{"compound": "low-density amorphous InGaZnO4 (5.53 g/cm³)", "system": "O atom (bonded to 1 In, 1 Ga and 1 Zn; 3.21 Å from the defect) at interstitial H (charge +1; as a hydroxyl; nearest metals Zn at 2.4 Å, Ga at 2.6 Å, Ga at 2.6 Å, In at 3.1 Å and Zn at 3.2 Å)", "method": "r²SCAN", "remark": "not checked against measurements; a learned potential made the glass; without the cell's charged background, about 0.2 eV higher per unit of positive charge; with the core hole its sign may differ", "initial-state O 1s binding-energy shift (relative to its element's mean in the defect-free film) [eV]": 0.01, "initial-state O 1s binding-energy shift (relative to the same atom without the defect) [eV]": 0.09}